r2SCAN predicts that CrFeNi2 (I-4m2) has a permittivity at 633 nm (ε1) of -2.6 and a permittivity at 633 nm (ε2) of 37. r2SCAN predicts that EuCu₅In (R3̄m) (remark: metallic, and in good metals electrons carry most of the heat) has a bulk over shear modulus of 2.53, a longitudinal sound speed of 4.11 km/s, a transverse sound speed of 2.09 km/s, a mean sound speed of 2.35 km/s, a Debye temperature of 278 K and a minimum lattice thermal conductivity of 0.73 W/(m K). r2SCAN gives Rb2Pb2Si2O7 (P-3m1) a field gradient Vzz (Rb) of 1.84 ×10²¹ V/m², a field gradient's asymmetry (Rb) of 0.00, a quadrupole coupling size (Rb) of 5.94 MHz, a highest NQR line (Rb) of 2.97 MHz, a field gradient Vzz (Pb) of -34.8 ×10²¹ V/m² and a field gradient's asymmetry (Pb) of 0.00. r2SCAN gives Ag6GaSn (P4/mmm) a shear modulus of 20.9 GPa, a Young's modulus of 58.3 GPa, a Poisson ratio of 0.39, a density of 9.69 g/cm³, a hydrostatic bulk modulus of 92.0 GPa and a universal anisotropy index of 2.0. r²SCAN+rVV10 gives K₃MnZr₂Te₆ (C2/m) a theoretical least direct gap of 0.31 eV and a theoretical band gap with spin-orbit coupling of 0.26 eV. HSE06 gives TlMoH₂Br₈ (P1̄) a theoretical band gap of 0.57 eV. r2SCAN predicts that Sm(BH₄)₃ (Fm3̄c) has a nearest neighbours (B–H) of 1.22 Å and a nearest neighbours (Sm–H) of 2.36 Å. HSE06 gives Sr2MnAs2 (Ibam) a theoretical least direct gap of 1.81 eV.